Computed values

With ωB97X-D3(BJ), we obtain for gaseous PtMe3(NH2)⁻ (doublet, anion of: amidotrimethylplatinum) a net Hirshfeld charge on the Pt atom of 0.30 e, a least positive Hirshfeld (stockholder) charge on one coordinated methyl group of -0.39 e, a maximum Hirshfeld charge on a single methyl ligand of -0.30 e, a Hirshfeld fragment charge of the amide (NH2) ligand of -0.21 e, a Hirshfeld spin on Pt of 0.62 and a lowest methyl ligand spin population (Hirshfeld) of 0.00.